DFT results

Formula  System  Method  Remark  Quadrupole coupling C_Q of ¹⁷O [MHz]
a-InGaZnO$_4$ (low density, 5.24 g/cc)  O atom (bonded to 1 In, 1 Ga and 1 Zn; 3.02 Å from the defect) at interstitial H (charge +1; as a hydroxyl; nearest metals In at 2.6 Å, In at 2.7 Å, Ga at 3.0 Å, Ga at 3.1 Å and Zn at 3.1 Å)  HSE06 on r2SCAN geometries  such values missed their lab check; a learned potential made the glass  5.42